Computed values

When cubic Ni5Se8 (F-43m) is calculated with DFT-r2SCAN, the states at the Fermi level per eV per atom of its element (Ni 3d) is 0.54 and the states at the Fermi level per eV per atom of its element (Se 4p) is 0.47.

When hexagonal Ru3Co (P63/mmc) is calculated with DFT-r2SCAN, the states at the Fermi level is 0.99 per eV per atom.

We ran DFT-r2SCAN on YbGa2Al2 (I4/mmm) and found that its states at Fermi level with spin-orbit coupling is 0.42 per eV per atom.

We ran DFT-r2SCAN on Ba4ZrOs3O12 (R-3m) and found that its energy above hull is 25 meV/atom, its cohesive energy is 5.99 eV/atom, its density is 8.18 g/cm³ and its formation energy with spin-orbit coupling is -2.372 eV/atom.